First-principles data

When Mg6CdZnO8 (C2/m, #12) (+1.5% uniaxial strain along [100]) is calculated with MACE-MPA-0 (machine-learned potential), the V/N is 10.3 Å3/atom.
When Ce2CdHgO6 (R32) is calculated with PBEsol (remark: doubtful), the hole conductivity effective mass (directional harmonic mean) is 2.549 m₀.